Calculated properties

amorphous HfO2 with 6.7 F per nm², surface O atom (bonded to 3 Hf, and to Al of the adsorbate; 3.1 Å below the adsorbate-free surface's top heavy atom) beside intact adsorbed AlMe3, coverage 0.84 per nm² / r²SCAN on r²SCAN+rVV10 geometries (remark: one small patch, and a learned potential made the glass; the surface is metastable, as it has a lower form) / Bader charge of O (ground state) -1.47 e / Bader charge of O (with the core hole, counting its charge) -0.89 e